First-principles data

compound, symmetry, functional, calculated band gap [eV]
Li2YScI8, C2/m, HSE06+D3, 2.86
Mg2AsCl, P4/mmm, WC, 0.00
RbScO2, P63/mmc, WC, 3.43
Ti4AuInC2, P-6m2, HSE06, 0.00